{"formula": "ScZn₂CuO₄", "sg": "P3̄m1, no. 164", "xc": "the study of doping limits (r²SCAN, against HSE06's band edges)", "p-type doping limit above the valence-band top [eV]": -0.02, "n-type doping limit below the conduction-band bottom [eV]": 1.17}
{"formula": "ordered In₀.₅Ga₀.₅As", "sg": "Pna2₁, no. 33", "xc": "the study of doping limits (r²SCAN+rVV10, against HSE06's band edges)", "p-type doping limit above the valence-band top [eV]": -0.81, "n-type doping limit below the conduction-band bottom [eV]": -0.65}
{"formula": "NdKTe₂", "sg": "R3̄m, no. 166", "xc": "the study of doping limits (r²SCAN, against HSE06's band edges)", "p-type doping limit above the valence-band top [eV]": -0.04, "n-type doping limit below the conduction-band bottom [eV]": -0.61}
{"formula": "W₆TaRbS₁₄", "sg": "P6̄, no. 174", "xc": "the study of doping limits (r²SCAN+rVV10, against HSE06's band edges)", "p-type doping limit above the valence-band top [eV]": 1.25, "n-type doping limit below the conduction-band bottom [eV]": 1.00, "lower doping limit [eV]": 1.00}